{"formula": "K3AuGe4", "sg": "Pmmn", "xc": "r²SCAN", "electric field gradient V_zz at Au [×10²¹ V/m²]": -46.7, "electric field gradient asymmetry η at the gold nucleus": 0.12, "absolute value of eQV_zz/h at the gold nucleus [MHz]": 618, "highest pure quadrupole resonance frequency of gold [MHz]": 310}
{"formula": "Ba2 Ga5 Ir2", "sg": "P4/mmm", "xc": "r²SCAN", "electric field gradient V_zz at Ir [×10²¹ V/m²]": 11.0, "electric field gradient asymmetry η at the iridium nucleus": 0.00, "absolute value of eQV_zz/h at the iridium nucleus [MHz]": 217, "highest pure quadrupole resonance frequency of iridium [MHz]": 109}